Calculated properties

Li2 Mg1 Se4 Si1 (space group No. 31) by r²SCAN shifted to the HSE06 gap => direct absorption onset at α = 1 μm⁻¹ 3.73 eV, calculated optical absorption onset relative to Eg 0.25 eV, direct absorption onset at α = 10 μm⁻¹ 4.44 eV, optical absorption coefficient for vertical transitions at a wavelength of 589 nm 0.00 per μm, theoretical maximum power conversion efficiency of a 0.5 μm thick solar cell from direct absorption 0.6 %